DFT results

Nd4Au5Zn3 intermetallic (space group No. 6); r²SCAN; compression modulus 83 GPa
zinc blende GaAs (space group No. 216), Cd_Ga; the study of a defect (r2SCAN, against HSE06's band edges); ΔE_f of the defect at midgap under optimal growth conditions for its formation 0.33 eV
zircon-type YAsO4; r2SCAN for the defects, against the other code's G0W0 band edges; p-type doping limit above the G0W0 VBM 1.88 eV; n-type Fermi-level limit below the G₀W₀ conduction band edge 0.91 eV
monoclinic Y2O3 (2 0 -1) surface; the study of adsorption in HSE06+D4 (starting from r2SCAN's structures); adsorption energy E_ads of OH calculated using HSE06 with the D4 dispersion correction 1.60 eV
potassium silver telluride KAgTe (space group No. 129); the study of doping limits (r2SCAN, against HSE06's band edges); p-type doping limit relative to the valence band maximum -0.53 eV; n-type doping limit below the CBM 0.86 eV; minimum of the electron and hole doping limits -0.53 eV
strontium lanthanum oxide SrLa2O4 (space group No. 227); r2SCAN+rVV10, averaged at 300 K; ⟨m_h*⟩ 4.20 mₑ
As2Te2S (space group No. 166); r2SCAN+rVV10; net spin moment 0.0 Bohr magnetons per atom
scandium aluminum tungsten fluoride Sc7Al8WF48 (space group No. 148); r²SCAN; formation energy per atom -3.9 eV atom⁻¹